With PBEsol, we obtain for KCuVN2 (P-4m2) a net magnetization of 0.17 Bohr magnetons per atom.